Computed values

formula	symmetry	theory	result
C5 Ge1 Si5 Sn1	Pm	PET-MAD-S 1.6 (machine-learned potential)	volume 12.5 Å³ per atom
Hf3 N8 Si3	R3	r²SCAN+rVV10	mean electron mass 1.06 electron masses
AgS3	Im-3m	DFT (PBE)	energy of formation 0.30 eV per atom
Li2FeCoP2	P-4m2	PET-OMat-S (machine-learned potential)	bulk modulus 82 GPa